First-principles data

When CaCoO6Si2 in C2/c (-1% [010] uniaxial strain) is calculated with rigid-ion Morse (force field), the E_strained − E_unstrained is 0.461 meV/atom and the uniaxial stress (tension positive) is -1.317 GPa.
We ran RPBE on ordered Mg0.5Cd0.5Se in R3m (+1% biaxial (10-10) strain at constant perpendicular cell length) and found that its E_strained − E_unstrained is 1.649 meV/atom and its mean in-plane normal stress in the tension-positive convention is 0.893 GPa.
We ran rigid-ion Morse (force field) on BST 50/50 in Cm (+1.8% shear deformation between [100] and [010]) (remark: doubtful) and found that its E_strained − E_unstrained is 0.680 meV/atom and its shearing stress is 0.972 GPa.
When Ga4O8Sn in C2/m (+4.5% biaxial (100) strain at constant perpendicular cell length) is calculated with MACE-MPA-0 (machine-learned potential), the E_strained − E_unstrained is 52.41 meV/atom and the mean in-plane normal stress in the tension-positive convention is 14.09 GPa.
When La2ScAlO6 in C2/m (+3% biaxial strain in the (100) plane, other dimensions held) is calculated with MACE-MPA-0 (machine-learned potential), the E_strained − E_unstrained is 27.46 meV/atom and the mean in-plane normal stress in the tension-positive convention is 11.14 GPa.
We ran PBE on vacancy-ordered double perovskite cesium hexachlorostannate(IV) in Fm-3m (-1% isotropic strain within the (001) plane) and found that its E_strained − E_unstrained is 0.479 meV/atom and its mean in-plane normal stress in the tension-positive convention is -0.148 GPa.
We ran PBE on Pb4Se5Sn in I4/mmm (+1% isotropic strain within the (001) plane) and found that its E_strained − E_unstrained is 2.192 meV/atom and its mean in-plane normal stress in the tension-positive convention is 1.181 GPa.
When ordered GaTe0.5Se0.5 in Fmmm (+0.5% isotropic strain within the (001) plane) is calculated with PBE, the E_strained − E_unstrained is 0.191 meV/atom and the mean in-plane normal stress in the tension-positive convention is 0.332 GPa.
We ran EAM (force field) on tetrataenite (FeNi) (+2% biaxial (001) strain at constant perpendicular cell length) and found that its E_strained − E_unstrained is 15.98 meV/atom and its mean in-plane normal stress in the tension-positive convention is 11.48 GPa.
When AlGa2InO6 in R3 (+0.5% [1-100] uniaxial strain) is calculated with SevenNet-0 (machine-learned potential), the E_strained − E_unstrained is 0.177 meV/atom and the uniaxial stress (tension positive) is 1.074 GPa.
We ran PET-MAD-S 1.6 (machine-learned potential) on O6Se2Sn in Pa-3 (-1.5% [001] uniaxial strain) and found that its E_strained − E_unstrained is 0.284 meV/atom and its uniaxial stress (tension positive) is -0.415 GPa.
When ordered Hf1.5Zr0.5N in Amm2 (-3% biaxial (001) strain at constant perpendicular cell length) is calculated with PBE (remark: doubtful), the E_strained − E_unstrained is 46.44 meV/atom.
When GaIn2P3 in P3m1 (+1.5% biaxial (0001) strain at constant perpendicular cell length) is calculated with PET-OMat-S (machine-learned potential), the E_strained − E_unstrained is 5.025 meV/atom and the mean in-plane normal stress in the tension-positive convention is 2.114 GPa.
We ran r2SCAN on PbSnTe2 in Pmma (-1% isotropic strain within the (001) plane) and found that its E_strained − E_unstrained is 1.341 meV/atom and its mean in-plane normal stress in the tension-positive convention is -0.638 GPa.
We ran PET-OMat-S (machine-learned potential) on Pt4Pd2GeSi2 in Immm (+1.5% uniaxial strain along [010]) and found that its E_strained − E_unstrained is 1.125 meV/atom and its uniaxial stress (tension positive) is 1.500 GPa.
When Co2ZrSi6 in P-3m1 (+1% biaxial strain in the (11-20) plane) is calculated with PET-OMAD-S (machine-learned potential), the E_strained − E_unstrained is 2.296 meV/atom and the mean in-plane normal stress in the tension-positive convention is 2.521 GPa.